{"compound": "Ag3Cd", "space_group": "Pnnm", "method": "DFT (PBE)", "volume [Å³ per atom]": 18.8}
{"compound": "FeMn3", "space_group": "Pmmm", "method": "WC", "remark": "doubtful", "volume [Å³ per atom]": 10.3}
{"compound": "ordered Sn0.25Si0.75", "space_group": "P-4m2", "method": "r2SCAN meta-GGA", "volume [Å³ per atom]": 23.4}
{"compound": "anti-Ruddlesden–Popper Ca4As2O", "space_group": "I4/mmm", "method": "DFT (PBEsol)", "volume [Å³ per atom]": 22.2}